Computed values

ZnFe2TcO6 (R3) was studied in r²SCAN, where its theoretical VBM–CBM gap equals 0.89 eV. cubic TiMnBa$_2$O$_6$ (Fm$\bar{3}$m) was studied in r²SCAN, where its mass per unit volume equals 6.41 g/cm^3, its energy relative to competing phases equals 56 meV/atom and its cohesive energy per atom equals 5.86 eV per atom. Pb2Ru2O7 (P2/c) was studied in r²SCAN, where its elongation of the equilibrium crystal habit equals 1.03. monoclinic MnSr$_3$N$_3$H (P2$_1$/m) was studied in r²SCAN, where its largest atomic magnetic moment equals 0.75 μ_B, its volume magnetization μ$_{0M}$ equals 0.00 T and its energy advantage of parallel spin alignment over the best alternative arrangement equals -7.6 meV per magnetic atom. Cs2LiCo(CN)6 (Fm-3m) was studied in r2SCAN+rVV10, where its shear modulus equals 10 GPa and its Young's modulus (Y) equals 26 GPa. orthorhombic Al$_2$NiY$_4$La$_2$ (Immm) was studied in r²SCAN, where its mass per unit volume equals 4.88 g/cm^3, its cohesive energy per atom equals 4.29 eV per atom and its total density of states (TDOS) at E$_F$ equals 0.764 per eV per atom. Within r2SCAN0, monoclinic Al$_2$SiO$_5$ (P2$_1$) is found to have an enthalpy of formation of -3.28 eV per atom. Experiment gives Al2SiO5 (sillimanite, Pnma) a formation enthalpy of -2587.8 kJ/mol (298 K). rhombohedral InEu$_2$N (R$\bar{3}$m) was studied in r²SCAN, where its average volume per atom equals 23.9 Å^3/atom. Within r²SCAN, monoclinic Ni$_2$La$_2$I (C2/m) is found to have a mass per unit volume of 6.55 g/cm^3, an energy relative to competing phases of -68 meV/atom, a cohesive energy per atom of 4.47 eV per atom and a total density of states (TDOS) at E$_F$ of 0.53 per eV per atom. Within r²SCAN, SrTi2O4 (Cmcm) is found to have a mass per unit volume of 5.14 g/cm^3, an energy relative to competing phases of 112 meV/atom and a cohesive energy per atom of 6.37 eV per atom. rhombohedral SiBO$_3$F (R3) was studied in r2SCAN+rVV10, where its average volume per atom equals 14.4 Å^3/atom. Within HSE06, trigonal HfTeS (P3m1) is found to have a theoretical VBM–CBM gap of 0.45 eV.